{"formula": "A15 V3Co", "case": "Co-site Ge, 1 in every 8 substituted", "xc": "r²SCAN-L", "density of states within about 0.4 eV of the Fermi energy [states/eV per atom]": 1.055}